When Fm-3m PtIn2(111) on Fm-3m Rb2O(111) is calculated with r2SCAN+rVV10 with HSE06 band edges (remark: this method failed a lab check: a barrier's change between two metals on one substrate), the Schottky barrier height for electrons is 0.262 eV and the Schottky barrier height for holes is 2.48 eV.
We ran r2SCAN+rVV10 with HSE06 band edges on orthorhombic Si<sub>2</sub>CN<sub>4</sub>(100) with a C49 ZrSi<sub>2</sub>(010) overlayer (remark: this method failed a lab check: a barrier's change between two metals on one substrate) and found that its Schottky barrier height for electrons is 2.76 eV and its Schottky barrier height for holes is 3.01 eV.
We ran r2SCAN+rVV10 with HSE06 band edges on monolayer phosphorene on Ru(11-20) (remark: the sheet didn't stay whole; this method failed a lab check: a barrier's change between two contacts, against spectra) and found that its Schottky barrier height for electrons is 0.600 eV and its Schottky barrier height for holes is 0.918 eV.
We ran r2SCAN+rVV10 with HSE06 band edges on 1L-WSi<sub>2</sub>N<sub>4</sub>/ZrN(100) (remark: this method failed a lab check: a barrier's change between two contacts, against spectra) and found that its Schottky barrier height for electrons is 0.00792 eV and its Schottky barrier height for holes is 2.69 eV.